Ag$_5$Na$_3$Cl$_8$ (space group R$\bar{3}$m, no. 166) by DFT (r2SCAN) => field gradient Vzz (Na) -0.033 ×10²¹ V/m², field gradient's asymmetry (Na) 0.83, quadrupole coupling size (Na) 0.083 MHz, highest NQR line (Na) 0.046 MHz